## Mg2Zn2HF7 (Cm)
DFT-PBE results
remark: doubtful
hole mass (harmonic mean over directions): 2.977 m_e